Calculated properties

Task: estimate the r²SCAN+rVV10 result for the reaction N-SiH2(NEt2)* + NH2 → N-SiH2(NH2)* + NEt2 (ligand's substitution by a radical; following N-H* + SiH2(NEt2)2 → N-SiH2(NEt2)* + HNEt2; the grafted Si is bonded to one NH of the surface) on β-Si3N4(0001) with mixed NH2 (6.0 per nm²) and NH (6.0 per nm²) termination (periodic surface cell, 1.50 nm²) (remark: not checked against measurements).
Answer: energy of the separated products relative to the separated reactants -0.56 eV, energy of the adsorbed products relative to the separated reactants, before desorption -0.86 eV and desorption energy E_des (gaseous product) 0.30 eV

Task: estimate the optB88-vdW//rev-vdW-DF2 result for Rh(CH2CHCH2)3* + H* -> Rh(CH2CHCH2)2* + CH3CHCH2* on Rh (100) (remark: this method puts whole depositions too far uphill; a bond is so stretched that an adsorbate may be little more than its pieces).
Answer: reaction energy for separately adsorbed reactants and products -0.35 eV

Task: estimate the rev-vdW-DF2//r²SCAN+rVV10 result for the etch step H(g) → H (on the site's own Ge), with the surface's Ge-Ge parted (the first reaction of H• near the Ge-Ge chain bond of (*Ge)(*GeH)2GeH) on Ge(110) surface with each topmost Ge atom bonded to one H atom (supercell cross-section 1.36 nm²) (remark: not checked against measurements).
Answer: product energy relative to the separated reactants -1.19 eV

Q: What does rev-vdW-DF2 give for H loss from adsorbed NH3 to give NH2* and H* on Ru(10-15) after preadsorption of 1.8 C5H5 per nm² (cell cross-section 1.69 nm^2) (remark: not checked against measurements)?
A: The reaction energy for separately adsorbed reactants and products is -0.70 eV.

Task: estimate the rev-vdW-DF2 result for AlHCl2* dissociation to AlHCl* + Cl* on the RuAl(110) surface exposing both Al and Ru (remark: this method puts whole depositions too far uphill).
Answer: reaction energy for separately adsorbed reactants and products -0.18 eV

Q: What does RPBE//rev-vdW-DF2 give for the reaction Ta(CH3O)4(NH2)* → Ta(CH3O)3(NH2)* + CH3O* on N-terminated ε-TaN(10-11) (remark: this method puts whole depositions too far uphill; a bond is so stretched that an adsorbate may be little more than its pieces)?
A: The reaction energy for separately adsorbed reactants and products is -1.51 eV.

Q: What does RPBE//r²SCAN+rVV10 give for the etch step (*Si)2SiBr2 + Cl(g) → (*Si)SiBr2Cl + *Si• (Cl• breaking the Si-Si back bond; once the site has reacted with 1 Br2) on Si(100)-(2×1), with one Br on each dimer atom (1.18 nm² cell) (remark: not checked against measurements; includes the strain of a crowded layer; one ligand starts as a bridge to another atom; other bonds change too; without the halogen atom's spin-orbit coupling)?
A: The reaction energy relative to the separated reactants is -1.40 eV.

Q: What does r²SCAN+rVV10//rev-vdW-DF2 give for the dissociation of adsorbed HCOOH to adsorbed HCO and OH on the Mo(110) surface with CO preadsorbed at a coverage of 10.7 nm⁻² (cell cross-section 1.12 nm^2) (remark: not checked against measurements)?
A: The reaction energy for separately adsorbed reactants and products is -1.30 eV.

Q: What does RPBE//rev-vdW-DF2 give for the reaction SiHF2* → SiHF* + F* on Pt(111) (remark: not checked against measurements)?
A: The reaction energy for separately adsorbed reactants and products is 1.57 eV.

Task: estimate the r²SCAN+rVV10//rev-vdW-DF2 result for the reaction Ni(CH2CHCH2)* + H* → Ni* + CH3CHCH2* on Al-terminated NiAl(100) (remark: this method puts whole depositions too far uphill).
Answer: reaction energy for separately adsorbed reactants and products 0.62 eV

Task: estimate the r²SCAN+rVV10//rev-vdW-DF2 result for the reaction HI* → H* + I* on Ir(111) precovered with 2.5 Me-amd per nm² (1.61 nm² cell, Me-amd: N,N'-dimethylacetamidinate) (remark: not checked against measurements).
Answer: reaction energy for separately adsorbed reactants and products -2.02 eV

Q: What does HSE06-D3(BJ)//r²SCAN+rVV10 give for the ligand transfer F* + AlH(CH3)2 → H* + AlF(CH3)2, which hands H to a top Al atom (originally bonded to 4 F and 2 O) on amorphous AlOF (1.39 nm² cell) (remark: not checked against measurements; one site of one small amorphous model; the ligand ends on another atom; the starting site has a lower form)?
A: The ΔE (separated reactants → separated products) is 0.05 eV and the desorption energy of the product molecule is 1.74 eV.

Q: What does ωB97M-V//r²SCAN+rVV10 give for the reaction O-H* + O-Sn(NMe2)3* → (O)2Sn(NMe2)2* + HNMe2 (later ligand exchange; following O-H* + Sn(NMe2)4 → O-Sn(NMe2)3* + HNMe2; the grafted Sn is bonded to two O of the surface) on hydroxylated monoclinic HfO2(-111), with 2.3 terminal OH and 2.3 bridging OH per nm² (1.31 nm² cell) (remark: not checked against measurements)?
A: The reaction energy to separated products at the most favorable site found is 1.73 eV and the energy of reaction to the adsorbed products (desorption not included) is 0.90 eV.

Q: What does r²SCAN+rVV10 give for the etch step CF4(g) → CF3 (on 1 Ru) + F (on 1 Ru), where the CF3 is held only through its F, with no bond from its C to the surface (CF4 breaking its C-F bond) on adsorbate-free RuO2(110) (1.18 nm^2 surface supercell) (remark: not checked against measurements; a far lower form of the product probably exists; r2SCAN+rVV10's magnetism here may be an artefact)?
A: The reaction energy relative to the separated reactants is 0.94 eV.

Q: What does rev-vdW-DF2 give for the reaction HfHCp(NH)* → HfH(Cp)* + NH* on Hf/N-terminated HfN(100) (remark: this method puts whole depositions too far uphill)?
A: The reaction energy for separately adsorbed reactants and products is 1.98 eV.

Task: estimate the rev-vdW-DF2//r²SCAN+rVV10 result for the etch step *InF2 + HF(g) → *InF2-F + H (on 1 As), where F is shared with Ga (HF splitting its H-F bond; once the site has reacted with 2 HF) on adsorbate-free In0.5Ga0.5As(110) (1.46 nm^2 surface supercell) (remark: not checked against measurements; the alloy is an ordered stand-in).
Answer: reaction energy relative to the separated reactants -0.60 eV